Simulation summary

| Crystal | Space group | System | Functional | Remark | Result |
|---|---|---|---|---|---|
| 1T-VS2 | P-3m1 | cadmium atom occupying a vanadium lattice site, 1/9 substitution | PBEsol+DMFT | - | largest long-lived d-shell local moment in the paramagnetic state 0.539 μB; highest instantaneous on-site magnetic moment of the d electrons 1.864 μB |
| In3P2As | Pm | neutral interstitial indium, vs. pure elements, 24 atoms/cell | PET-MAD-S 1.6 (machine-learned potential) | - | formation energy 2.9 eV |
| Sr3V2O8 (100) | C2 | film thickness 4.4 Å | GGA-PBEsol | - | average nearest-neighbor distance ⟨dNN⟩ 1.895 Å; film thickness measured between the outermost atomic centers 4.263 Å; minimum interatomic distance 1.677 Å |
| NbV4Mn5 (110) | P4/mmm | film thickness 6.1 Å | PET-OMat-S (machine-learned potential) | - | E_surf 2.7 J m⁻² |
| Li2HfCl6 | - | sheet | HSE | - | electron affinity 3.4 eV |
| NaSrLaBr6 | P3 | - | r2SCAN+D3(BJ) | - | calculated widest band gap in the vicinity of the Fermi level 3.625 eV; calculated HOMO-LUMO energy gap ΔEHL 3.625 eV |
| Sc2Cu3Ga | R-3m | cadmium atom occupying a gallium lattice site, 1/4 substitution | SevenNet-l3i5 (machine-learned potential) | - | substitution energy E_sub 1.0 eV |
| RuSn | Pm-3m | (110) surface, 9.0 Å film | r2SCAN+SOC | - | calculated bandgap energy 0.0 eV |
| Sc3SnCN | P-3m1 | sulfur atom occupying a nitrogen lattice site, 1/6 substitution | DFT-LDA | - | DOS within ~0.4 eV of EF 0.370 states/eV per atom |
| AuCu7Sn8 | P-3m1 | - | HSE | - | DOS within ~0.4 eV of EF 0.276 states/eV per atom |
| HfSTe | P2/m | sheet, 4 layers | rVV10 | - | vacuum work function 5.1 eV |
| delafossite AgAlO2 | R-3m | tantalum atom occupying a silver lattice site, 1/7 substitution | GGA-PBEsol | - | net spin magnetic moment per cell 2 μB |
| LiTl2FeF6 | Fm-3m | neutral iron vacancy, 40-atom simulation cell | HSE | - | calculated widest band gap in the vicinity of the Fermi level 1.409 eV; calculated HOMO-LUMO energy gap ΔEHL 1.409 eV; net spin magnetic moment per cell 14 μB; largest atomic spin magnetic moment 4.252 μB |
| BaPdAgSb2 | Cmme | tin atom occupying an antimony lattice site (4-fold site), 1/12 substitution | GGA-PBEsol | - | substitution energy E_sub 0.1 eV |
| Cd2SSe | Pmm2 | neutral cadmium vacancy (site 6 of 6), vs. pure elements, 32 atoms/cell | GGA-PBEsol | - | formation energy 3.3 eV |
| MgSn7O8 | I4mm | aluminum atom occupying a tin lattice site (site 4 of 7), 1/14 substitution | TM | - | calculated HOMO-LUMO energy gap ΔEHL 0.000 eV |
| HfGaAl2 | I4/mmm | neutral gallium-on-aluminum antisite, vs. pure elements, 36 atoms/cell | PET-OMat-S (machine-learned potential) | - | formation energy 0.0 eV |
| Cu3Nb2O8 | P-1 | calcium atom occupying a copper lattice site (site 1 of 2), 1/6 substitution | r²SCAN | not the ground state | cell parameter a 5.207 Å; unit-cell parameter b 5.547 Å; cell parameter along the c axis 6.124 Å; ⟨dNN⟩ (dopant site, 4-fold coordination) 2.211 Å; relative change in volume per atom 2.101 % |
| Sn2Ge3Se4Te (010) | Cm | film thickness 8.2 Å | HISS+SOC | - | electron affinity 3.8 eV |
| NbIr | - | (001) slab, ~10 Å thick | vdW-DF | - | calculated bandgap energy 0.0 eV |
| Zr2Ti3N5 (010) | Immm | film thickness 4.4 Å | GGA-PBEsol | - | E_surf 1.5 J m⁻² |
| Cu2GaAsSe4 | I-42m | (100) surface, 14.2 Å film | N12-SX | - | electron affinity 4.3 eV |
| Zn2InAl2 (100) | I4/mmm | film thickness 7.9 Å | GGA-PBEsol | - | vacuum work function 4.4 eV |
| Pt2NiCu3 | I41/amd | - | GGA-PBEsol | - | frequency of the lowest Γ-point optical mode (negative values denote imaginary frequencies) 68.48 cm^-1 |